[r2SCAN] H interstitial in amorphous In-Ga-Sn-O (In:Ga:Sn = 4:1:1), total charge -1, hydroxyl O with neighbours Sn (2.15 Å) and In (2.21 Å), 1.87 Å between H and the next O (remark: a learned potential made the glass; this method's wavenumbers just missed their lab check): harmonic O-H stretch wavenumber = 3503 cm-1, O-H bond length = 0.976 Å, Bader charge of H = 0.60 e